First-principles data

Calculations on ordered Mg₀.₅Cd₀.₅SnAs₂ (I4̄) with r2SCAN+rVV10 yield a root mean square atomic displacement (Mg, ∥ c, 298 K) of 0.128 Å, a u_rms of Mg perpendicular to c at 298 K of 0.124 Å, a root mean square atomic displacement (Cd, ∥ c, 298 K) of 0.137 Å, a u_rms of Cd perpendicular to c at 298 K of 0.131 Å, a root mean square atomic displacement (Sn, ∥ c, 298 K) of 0.103 Å and a u_rms of Sn perpendicular to c at 298 K of 0.108 Å.
With r2SCAN+U, we obtain for MgMn₃O₇ (R3̄) (temperature: 300 K) a cubic anharmonicity of the forces at classical thermal amplitudes as a percentage of the harmonic term of 13, a Γ_4ph as a percentage of Γ_total for heat-carrying phonons of 3 and a wave-like tunneling share of κL in percent of 1.